First-principles data

Si on C's site near the interface of nitrided SiO2 on the polar faces of 4H-SiC (3.8 Å into the 4H-SiC from interface 1, the Si face, (0001), of 4H-SiC against nitrided SiO2, at a site bonded to 4 Si) was studied in TASK (remark: one site in one model; one charge is only metastable; the same calculation in HSE06 missed its lab check), where its (+2/+1) charge transition level above the VBM of 4H-SiC equals -0.47 eV.